We ran HSE06 hybrid DFT on Li$_5$NbSi$_2$O$_9$·H$_2$O (P1, No. 1) and found that its theoretical band gap is 4.20 eV. We ran phonons alone in r2SCAN, at 300 K on LaScSiH (I4/mmm, No. 139) and found that its mean free path of electrons at 300 K in r2SCAN is 9.4 nm. We ran r2SCAN+rVV10 on K$_2$TeSe$_2$ (Cmc2$_1$, No. 36) and found that its largest Brillouin figure n⁷p²/ρv is 27448.6 10⁻⁹ m² s/kg, its change of the mean refractive index with pressure is 166.42 10⁻³ per GPa, its largest stress-optic coefficient is 125.54 per TPa and its largest acousto-optic figure of merit for longitudinal sound is 880.8 10⁻¹⁵ s³/kg. We ran derived from a calculation of masses (PBEsol's bands fitted to HSE06's, with spin-orbit coupling) on SiAsH (P3m1) and found that its limited density-of-states mass of the electrons in HSE06 is 1.05 mₑ.